Simulation summary

| Formula | Space group | System | Theory | Remark | Result |
|---|---|---|---|---|---|
| monoclinic ZrO2 | - | interstitial O, charge -1, spin 1/2, about C1 symmetry, nucleus: Zr with 7 O at 2.06 to 2.29 Å, 3.19 Å from the atom with the most spin | r2SCAN on HSE06 geometries | this charge is never the stable one; the sign means little, as η is near 1 | quadrupole coupling eQVzz/h of ⁹¹Zr -20.7 MHz |
| monoclinic ZrHfO4 | Pc | oxygen–hafnium divacancy, polar orthorhombic phase, Hf and Zr in alternate (001) planes, charge -3, spin 1/2, on the O site with 2 Hf and 1 Zr at a mean 2.11 Å, about C1 symmetry, nucleus: Zr with 6 O at 2.02 to 2.28 Å, with the most spin | HSE06 | not checked against measurements | quadrupole coupling eQVzz/h of ⁹¹Zr -58.3 MHz; field-gradient asymmetry η 0.39 |